ordered MoReS2.5Te0.5Se [Pm]
functional: vdW-DF2
remark: doubtful: it includes the strain energy of another functional's geometry
alloy formation enthalpy from the Pm parent compounds Mo2Re2S5Te3 and Mo2Re2S5Se3: 11.07 meV/atom